Simulation summary

hexagonal Pd6Sn2Te in P-62m, hexagonal by r2SCAN-L → DOS within ~0.4 eV of E_F 0.366 states/eV per atom
tetragonal VNi6Si in P4/mmm, tetragonal by HSE12s (remark: doubtful: the average over energy may be far from the value at the Fermi level itself, and can even change the other way) → DOS within ~0.4 eV of E_F 0.459 states/eV per atom
cubic Fe13Ge3 in Pm-3m, cubic by PBEsol → DOS within ~0.4 eV of E_F 0.974 states/eV per atom, spin polarization around the Fermi energy -1.07 %, largest on-site spin moment 2.478 μ_B
SrNiO3 in Pm-3m, neutral Sr vacancy, 40-atom cell by HSE06 (remark: doubtful) → DOS within ~0.4 eV of E_F 0.278 states/eV per atom, spin polarization around the Fermi energy -99.95 %, M_tot per cell 2 μ_B, largest on-site spin moment 1.008 μ_B
tetragonal BaPb3Cu4Te8 in I4mm, tetragonal by r2SCAN → DOS within ~0.4 eV of E_F 0.192 states/eV per atom
tetragonal Mg4RhCu3 in P4/mmm, tetragonal, neutral Cu vacancy (V(Cu)) (site 1 of 3), 32 atoms/cell by HISS → DOS within ~0.4 eV of E_F 0.318 states/eV per atom
hexagonal Ca2VIr3 in P6_3/mmc, hexagonal by LDA → DOS within ~0.4 eV of E_F 0.733 states/eV per atom
tetragonal CoPtNi3 in I4mm, tetragonal by PBEsol → DOS within ~0.4 eV of E_F 1.382 states/eV per atom, spin polarization around the Fermi energy -54.68 %, largest on-site spin moment 1.781 μ_B
hexagonal Ni3In in P6_3/mmc, hexagonal, substitutional Ti on the In site (Ti(In)), 1 of 6 replaced by r2SCAN → DOS within ~0.4 eV of E_F 0.848 states/eV per atom, spin polarization around the Fermi energy -35.25 %, M_tot per cell 3.381 μ_B, largest on-site spin moment 0.236 μ_B
K3Pt2O4 in Cmcm by BEEF-vdW → DOS within ~0.4 eV of E_F 0.509 states/eV per atom
BaMg6Ag2 in P4/mmm, neutral Mg-on-Ag antisite, 36-atom cell by PBEsol → DOS within ~0.4 eV of E_F 0.506 states/eV per atom
Mg4Au2Ag3 in P-3m1, Hg substituting for Ag (14-fold site), 1 in 12 by MS0 (remark: doubtful) → DOS within ~0.4 eV of E_F 0.256 states/eV per atom